* a-InGaZnO (In:Ga:Zn = 1:3:2), O atom (of those within 4 Å) whose 1s level changes most at an O vacancy (charge +2): r2SCAN ΔSCF (remark: not checked against measurements; a learned potential made the glass; without the cell's charged background, about 0.2 eV higher per unit of positive charge; some sites include a lasting rearrangement of the glass) ΔEB(O 1s) relative to the O average in the defect-free film (mean of the 3 sites coordinated to 1 In, 2 Ga and 1 Zn) 0.78 eV
* m-hafnium dioxide, V_O-Zr_Hf complex, charge +2, on the O site with 3 Hf at 2.04 to 2.14 Å, atom: O with 2 Hf at 2.03 to 2.15 Å and 1 Zr at 2.12 Å, 2.1 Å from the defect: HSE06 ΔSCF on r2SCAN geometries (remark: such values missed their lab check) oxygen 1s core-electron binding energy minus its value at the same site in the defect-free lattice 0.69 eV, O 1s core-level shift with respect to the site-averaged pristine bulk value 0.43 eV
* rutile germanium oxide [P4₂/mnm, tetragonal], V_O defect, charge 0, atom: O with 3 Ge at 1.81 to 1.89 Å, 3.9 Å from the defect: HSE06 ΔSCF on r2SCAN geometries (remark: such values missed their lab check) O 1s binding energy shift with respect to the pristine bulk 0.44 eV
* amorphous In-Ga-Zn oxide (In:Ga:Zn = 5:1:6), O atom (neighbours Zn at 1.91 Å (which has 4 O), Zn at 1.95 Å (4 O), Zn at 1.96 Å (5 O), Zn at 2.34 Å (5 O)), defect-free, quenched sample 1: r2SCAN ΔSCF (remark: not checked against measurements; a learned potential made the glass) O 1s core-level binding energy shift relative to the O average in the defect-free film -0.47 eV
* SiO2 on Si(001) (model 3), O atom (bonded to 2 Si at 1.62 to 1.65 Å with an angle of 149°; 1.6 Å from the defect's centre; 0.3 Å into the Si from the interface) at a regular Si-Si bond with added 2 F (charge 0; 0.6 Å into the Si from the interface) in a stack: r2SCAN ΔSCF on HSE06 geometries (remark: atoms' shifts narrowly missed their lab check; one small model of the interface; atoms move off their sites; includes this model's interface dipole) O 1s chemical shift from the average binding energy in the bulk-like region of the amorphous SiO₂ in the absence of the defect -0.77 eV
* clean a-InGaZnO₄ slab, O atom (in C2H3O2; bonded to C, and to Zn of the surface) of reacted acetic acid (split into C2H3O2 (on In and Zn) and H (on O)), adsorbed at an areal density of 0.86/nm²: PBEsol ΔSCF on r2SCAN+rVV10 geometries (remark: not checked against measurements; one small patch, and a learned potential made the glass; other products may be lower) O 1s core-level shift (CLS) from the line of O bound to C in gas-phase AcOH -0.27 eV
* a-InGaZnO (In:Ga:Zn = 3:2:1), O atom (neighbours In at 2.06 Å (which has 6 O), In at 2.12 Å (5 O), In at 2.13 Å (6 O), In at 2.18 Å (6 O)), quenched structure 1, no defects: LAK ΔSCF on r2SCAN geometries (remark: not checked against measurements; a learned potential made the glass) O 1s core-level binding energy shift relative to the O average in the defect-free film -0.40 eV
* p(2×2) asymmetric-dimer reconstruction of clean Si(100), O atom (bonded to C; O-C 1.15 Å; one of 2 alike) of intact adsorbed Co(CO)3(NO), adsorbed at an areal density of 0.85/nm²: PBEsol ΔSCF on r2SCAN+rVV10 geometries (remark: not checked against measurements; less sure, as electrons probably drifted into a level that the hole pulls down) O 1s core-level shift (CLS) from the line of O bound to C in gas-phase Co(CO)₃(NO) -2.31 eV
* amorphous In-Ga-Zn oxide (In:Ga:Zn = 5:1:3), O atom (of a hydroxyl; neighbours Ga at 1.92 Å (which has 4 O), Zn at 2.04 Å (4 O), In at 2.47 Å (6 O); H at 1.002 Å; 1.0 Å from the defect) at interstitial H (charge +1; as a hydroxyl; nearest metals Zn at 2.2 Å, Ga at 2.4 Å, In at 2.5 Å, In at 2.8 Å and In at 2.9 Å): r2SCAN ΔSCF (remark: a learned potential made the glass; without the cell's charged background, about 0.2 eV higher per unit of positive charge) O 1s core-level binding energy shift relative to the O average in the defect-free film 1.44 eV
* bare GaN(10-10), O atom (bonded to C, and to Ga of the surface) of intact adsorbed acetic acid, coverage 1.01 per nm²: HSE06 ΔSCF on r2SCAN+rVV10 geometries (remark: not checked against measurements; at best metastable, as a reacted form is lower) O 1s core-level shift (CLS) from the line of O bound to C in gas-phase AcOH -3.07 eV
* O-enriched TiN(001)/monoclinic ZrO₂(010)/TiN(001) heterostructure (O excess of 5.5 nm⁻²), O atom (bonded to 1 Ti at 1.78 Å and 1 Zr at 2.04 Å with an angle of 149°; 2.0 Å from the defect's centre; 2.0 Å into the monoclinic ZrO2(010) from the electrode's outer plane) at a Ti vacancy (in the electrode's outer plane) in a stack: LAK ΔSCF on r2SCAN geometries (remark: atoms' shifts narrowly missed their lab check; one small model of the interface; includes a wider rearrangement of the stack; atoms move off their sites; the shift's zero is unsure by a few tenths of an eV) oxygen 1s core-electron binding energy relative to its average between 3 and 5.5 Å from the metal in defect-free monoclinic ZrO₂(010) -0.25 eV
* clean NiSi(010) (Pnma setting, b the shortest axis), O atom (bonded to 2 H, and to Si of the surface) of intact adsorbed H2O, adsorbed at an areal density of 0.89/nm²: RPBE ΔSCF on r2SCAN+rVV10 geometries (remark: not checked against measurements; the thin slab distorts; the surface is metastable, as it has a lower form) O 1s chemical shift from oxygen bonded to 2 H in the free H₂O molecule, vacuum-referenced by adding the adsorbate-free surface's work function -1.21 eV
* monoclinic HfO₂(010) sandwiched between W(110) electrodes with 5.6 additional O atoms/nm², O atom (bonded to 2 Hf at 2.09 to 2.21 Å and 2 W at 2.17 to 2.23 Å; 1.8 Å into the monoclinic HfO2(010) from the electrode's outer plane) in a stack: r2SCAN ΔSCF (remark: atoms' shifts narrowly missed their lab check; one small model of the interface; the shift's zero is unsure by a few tenths of an eV) ΔBE(O 1s) vs. the mean in monoclinic HfO₂(010) at 3–5.5 Å from the metal -0.10 eV
* amorphous gallium-zinc oxide (2:1 Ga:Zn), O atom (neighbours Ga at 1.90 Å (which has 4 O), Ga at 1.92 Å (4 O), Zn at 2.02 Å (4 O), Zn at 2.23 Å (5 O); 2.69 Å from the defect) at an O vacancy holding one H (charge +1; as H on metal; the missing O was bonded to 2 Ga and 1 Zn; nearest metals Ga at 1.8 Å, Zn at 2.2 Å, Ga at 2.8 Å, Ga at 3.1 Å and Ga at 3.3 Å): r2SCAN ΔSCF (remark: not checked against measurements; a learned potential made the glass; without the cell's charged background, about 0.2 eV higher per unit of positive charge) O 1s core-level binding energy shift relative to the O average in the defect-free film 0.75 eV
* (101) surface of α-cristobalite SiO₂ bearing 2.4 trimethylsiloxy and 2.4 OH groups per square nanometer, O atom (in O2; bonded to O, and to C of the surface; accepting an H bond from O) of reacted O2 (turned into CH3O2 (with CH3 from the slab, on Si)), adsorbed at an areal density of 0.61/nm²: r2SCAN ΔSCF on r2SCAN+rVV10 geometries (remark: not checked against measurements; one of several forms of this termination; other products may be lower; less sure, as electrons probably drifted into a level that the hole pulls down) XPS chemical shift of O 1s vs. O bonded to 2 H in H₂O(g) -0.90 eV, final-state term of ΔBE(O 1s) vs. gas-phase H₂O (reference O bonded to 2 H) -3.01 eV
* a-InGaZnO (In:Ga:Zn = 1:1:2), O atom (of a hydroxyl; neighbours Zn at 1.99 Å (which has 4 O), Zn at 2.19 Å (5 O), In at 2.28 Å (6 O); H at 0.969 Å; 0.97 Å from the defect) at interstitial H (charge -1; as a hydroxyl; nearest metals Zn at 2.4 Å, Zn at 2.5 Å, In at 2.7 Å, Zn at 2.8 Å and Zn at 3.3 Å): LAK ΔSCF on r2SCAN geometries (remark: a learned potential made the glass; metals trap two of the electrons, and in HSE06 such forms are almost never as stable as charge +1; includes a lasting rearrangement of the glass; without the cell's charged background, about 0.2 eV higher per unit of positive charge) O 1s core-level binding energy shift relative to the O average in the defect-free film 1.85 eV
* HfO₂/SiO₂/Si(001) stack with Al doping in the dielectric, O atom (bonded to 2 Si at 1.62 Å with an angle of 152°; 3.3 Å from the defect's centre; 1.0 Å into the amorphous SiO2 from the Si/SiO2 interface at the channel's upper face) at a Si dangling bond (backed by three Si) (charge +1; 1.0 Å into the Si from the Si/SiO2 interface at the channel's upper face) in a stack: PBEsol ΔSCF on HSE06 geometries (remark: atoms' shifts narrowly missed their lab check; one small model of the interface) O 1s core-level shift relative to the same atom in the defect-free structure -0.03 eV, contribution of initial-state effects to the oxygen 1s XPS shift compared with the same atom without the defect 0.31 eV, final-state relaxation contribution to the O 1s BE shift vs. the same atom with no defect -0.34 eV
* amorphous Al₂O₃ film on amorphous InGaZnO₄, O atom (bonded to 4 Al at 1.85 to 1.98 Å; 4.0 Å from the defect's centre; 1.1 Å into the amorphous Al2O3 from the interface) at an O vacancy (charge +2; 5.1 Å into the amorphous Al2O3 from the interface) in a stack: HSE06 ΔSCF (remark: atoms' shifts narrowly missed their lab check; one small model of the interface; includes a wider rearrangement of the stack; not converged with the cell's size) O 1s core-level shift relative to the same atom in the defect-free structure 1.59 eV
* (111) surface of TiN with a full oxygen overlayer where the next nitrogen layer would lie and hydrogen on every third oxygen atom, O atom (in ClMoO2; bonded to Mo; accepting an H bond from O; one of 2 alike) of the adsorbed product of the step O-H* + MoO2Cl2 → O-MoO2Cl* + HCl, adsorbed at an areal density of 1.08/nm²: r2SCAN ΔSCF on r2SCAN+rVV10 geometries (remark: not checked against measurements; an idealized termination; the product may have lower forms) O 1s binding energy shift relative to O bonded to Mo in gas-phase MoO₂Cl₂ (work function of the adsorbate-free surface added) -4.50 eV, O 1s XPS shift due to initial-state effects, relative to Mo-bound O in MoO₂Cl₂ vapor, after adding the work function of the surface without adsorbate -1.48 eV, final-state component ΔE_final of the O 1s shift from O bonded to Mo in MoO₂Cl₂ gas, after addition of the work function of the surface without adsorbate -3.02 eV
* HfZrO4 [Pc], Cu on Hf's site, polar orthorhombic phase, Hf and Zr in alternate (001) planes, charge -3, atom: O with 1 Hf at 1.98 Å, 1 Zr at 2.05 Å and 1 Cu at 2.11 Å, 2.1 Å from the defect: PBEsol ΔSCF on r2SCAN geometries (remark: such values missed their lab check) oxygen 1s core-electron binding energy minus its value at the same site in the defect-free lattice -0.70 eV, O 1s core-level shift with respect to the site-averaged pristine bulk value -0.93 eV
* amorphous Al2O3 on monolayer MoS2, O atom (bonded to 1 H at 0.96 Å and 2 Al at 1.82 to 1.88 Å; 0.5 Å from the defect's centre; 1.9 Å into the amorphous Al2O3 from the interface) at an O dangling bond (backed by two Al) with added H (charge 0; 1.7 Å into the amorphous Al2O3 from the interface) in a stack: PBEsol ΔSCF on HSE06+D3(BJ) geometries (remark: atoms' shifts narrowly missed their lab check; one small model of the interface; includes a wider rearrangement of the stack) O 1s core-level shift relative to the same atom in the defect-free structure -0.10 eV, contribution of initial-state effects to the oxygen 1s XPS shift compared with the same atom without the defect -0.25 eV, final-state relaxation contribution to the O 1s BE shift vs. the same atom with no defect 0.15 eV
* clean Co(0001), O atom (in CH3O2S; bonded to S, and to 2 Co of the surface) of reacted MeSO3H (split into CH3O2S (on Co) and OH (on Co)), adsorbed at an areal density of 1.19/nm²: PBEsol ΔSCF on r2SCAN+rVV10 geometries (remark: not checked against measurements; other products may be lower) core-level O 1s binding-energy shift (relative to O bonded to S in gaseous MeSO3H, after adding the adsorbate-free surface's work function) -2.29 eV
* amorphous HfO2 on amorphous InGa3Zn2O8, O atom (bonded to 2 Ga at 1.93 to 2.00 Å, 1 Zn at 1.97 Å and 1 In at 2.36 Å; 2.4 Å from the defect's centre; 4.7 Å into the amorphous InGa3Zn2O8 from the interface) at an O vacancy (charge 0; 4.1 Å into the amorphous InGa3Zn2O8 from the interface) in a stack: PBEsol ΔSCF on HSE06 geometries (remark: atoms' shifts narrowly missed their lab check; one small model of the interface; includes a wider rearrangement of the stack) O 1s chemical shift from the average binding energy in the bulk-like region of the amorphous InGa₃Zn₂O₈ in the absence of the defect 0.38 eV, oxygen 1s chemical shift excluding final-state screening, referred to the average photoemission line inside the amorphous InGa₃Zn₂O₈ film without the defect 0.66 eV, screening contribution to the O 1s binding-energy shift with respect to the average inside the a-InGa₃Zn₂O₈ without the defect -0.28 eV
* a-InGaZnO (In:Ga:Zn = 1:3:6), O atom (neighbours Zn at 1.86 Å (which has 4 O), Zn at 1.90 Å (4 O), Zn at 1.92 Å (4 O)), quenched structure 1, no defects: LAK ΔSCF on r2SCAN geometries (remark: not checked against measurements; a learned potential made the glass) O 1s core-level binding energy shift relative to the O average in the defect-free film -0.70 eV
* a-InGaZnO (In:Ga:Zn = 1:2:1), O atom (neighbours Zn at 1.93 Å (which has 4 O), Ga at 1.96 Å (4 O), In at 2.14 Å (5 O), In at 2.58 Å (6 O); 2.04 Å from the defect) at an O vacancy holding one H (charge -1; as H on metal; the missing O was bonded to 1 In, 2 Ga and 1 Zn; nearest metals Ga at 1.8 Å, In at 2.0 Å, In at 2.2 Å, Zn at 2.5 Å and In at 3.2 Å): r2SCAN ΔSCF (remark: not checked against measurements; a learned potential made the glass; the structure isn't a minimum in HSE06; metals trap two of the electrons, and in HSE06 such forms are almost never as stable as charge +1; without the cell's charged background, about 0.2 eV higher per unit of positive charge) O 1s core-level binding energy shift relative to the O average in the defect-free film -0.95 eV
* a-InGaZnO (In:Ga:Zn = 2:2:1), random atom, pristine structure: LAK ΔSCF on r2SCAN geometries (remark: not checked against measurements; a learned potential made the glass) mean shift in O 1s core-electron binding energy (ΔCEBE) across 64 sites, measured from the oxygen average in the defect-free film 0.00 eV, O 1s chemical shift with respect to the average O 1s binding energy in the defect-free film, lowest of 64 sites -0.85 eV, highest O 1s core-level shift among 64 sites, relative to the mean O 1s binding energy of the defect-free film 0.93 eV, O 1s binding energy shift scatter (1σ, 64 sites) 0.45 eV, average O 1s binding energy of the 11 sites bonded to 2 In and 1 Ga minus the average for O in the defect-free film -0.10 eV, ΔEB(O 1s) relative to the O average in the defect-free film (mean of the 5 sites coordinated to 2 In, 1 Ga and 1 Zn) -0.08 eV
* amorphous indium-gallium oxide (3:1 In:Ga), O atom (neighbours In at 2.11 Å (which has 4 O), In at 2.19 Å (6 O), In at 2.27 Å (6 O), In at 2.45 Å (5 O); 2.59 Å from the defect) at an O vacancy (charge +2; the missing O was bonded to 3 In; nearest metals In at 2.3 Å, In at 2.5 Å, In at 2.6 Å, In at 2.6 Å and Ga at 3.5 Å): LAK ΔSCF on r2SCAN geometries (remark: not checked against measurements; a learned potential made the glass; without the cell's charged background, about 0.2 eV higher per unit of positive charge) O 1s core-level binding energy shift relative to the O average in the defect-free film 0.25 eV
* amorphous indium-zinc oxide (1:1 In:Zn), hydroxyl's O at interstitial H (charge +1): r2SCAN ΔSCF (remark: a learned potential made the glass; without the cell's charged background, about 0.2 eV higher per unit of positive charge; some sites aren't minima in HSE06; most sites include a lasting rearrangement of the glass) ΔEB(O 1s) relative to the O average in the defect-free film (mean of the 3 sites coordinated to 3 Zn) 1.33 eV
* monoclinic HfO2(001) on amorphous SiO2, O atom (bonded to 3 Hf at 2.04 to 2.09 Å; 5.9 Å into the monoclinic HfO2 from the interface) in a stack: PBEsol ΔSCF on HSE06 geometries (remark: atoms' shifts narrowly missed their lab check; one small model of the interface) O 1s core-level shift (CLS) referenced to the mean binding energy within the m-HfO₂ layer -0.08 eV, initial-state part of the O 1s shift (relative to the mean line inside the monoclinic HfO2) -0.10 eV, final-state (screening) part of the O 1s shift (relative to the mean line inside the monoclinic HfO2) 0.02 eV
* amorphous In-Ga-Zn oxide (In:Ga:Zn = 4:1:1), O atom (of those within 4 Å) whose 1s level changes most at interstitial H (charge -1): LAK ΔSCF on r2SCAN geometries (remark: not checked against measurements; a learned potential made the glass; without the cell's charged background, about 0.2 eV higher per unit of positive charge; some sites aren't minima in HSE06; some sites include a lasting rearrangement of the glass; most sites probably have a lower form) mean shift in O 1s core-electron binding energy (ΔCEBE) across 16 sites, measured from the oxygen average in the defect-free film -0.36 eV, O 1s chemical shift with respect to the average O 1s binding energy in the defect-free film, lowest of 16 sites -1.07 eV, highest O 1s core-level shift among 16 sites, relative to the mean O 1s binding energy of the defect-free film 0.36 eV, average O 1s binding energy of the 3 sites bonded to 2 In and 1 Zn minus the average for O in the defect-free film -0.74 eV, ΔEB(O 1s) relative to the O average in the defect-free film (mean of the 3 sites coordinated to 4 In) -0.13 eV
* SiO₂ on Si₀.₇₅Ge₀.₂₅(001) pseudomorphic to Si, O atom (bonded to 2 Si at 1.65 Å with an angle of 147°; 4.2 Å from the defect's centre; 0.2 Å into the Si0.75Ge0.25 from the interface) at interstitial H (charge -1; 0.2 Å into the amorphous SiO2 from the interface) in a stack: r2SCAN ΔSCF on HSE06 geometries (remark: atoms' shifts narrowly missed their lab check; one small model of the interface; the alloy is an ordered stand-in) O 1s core-level shift relative to the same atom in the defect-free structure -0.37 eV
* amorphous indium-zinc oxide (1:3 In:Zn), hydroxyl's O at interstitial H (charge -1; with two electrons trapped on metals): r2SCAN ΔSCF (remark: a learned potential made the glass; without the cell's charged background, about 0.2 eV higher per unit of positive charge; most sites may ionize in a larger cell; some sites include a lasting rearrangement of the glass; most sites are probably less stable than at charge +1) mean shift in O 1s core-electron binding energy (ΔCEBE) across 16 sites, measured from the oxygen average in the defect-free film 0.98 eV, O 1s chemical shift with respect to the average O 1s binding energy in the defect-free film, lowest of 16 sites 0.16 eV, highest O 1s core-level shift among 16 sites, relative to the mean O 1s binding energy of the defect-free film 1.75 eV, average O 1s binding energy of the 8 sites bonded to 1 In and 2 Zn minus the average for O in the defect-free film 1.12 eV, ΔEB(O 1s) relative to the O average in the defect-free film (mean of the 3 sites coordinated to 3 Zn) 0.63 eV